Simulation summary

hexagonal GaN, zinc–manganese defect pair (Zn_Ga–Mn_Ga), charge 0, spin 3/2, about Cs symmetry, nucleus: Ga with 4 N at 1.94 to 1.95 Å, 3.22 Å from the atom with the most spin, mean of 2 alike; r2SCAN on HSE06 geometries (remark: the isotropic part lacks core polarization; in a test radical the isotropic part was over 25% off the all-electron value); ⁶⁹Ga isotropic hyperfine coupling 22.2 MHz; dipolar hyperfine coupling T(⁶⁹Ga) (A∥ = A_iso + 2T) 1.71 MHz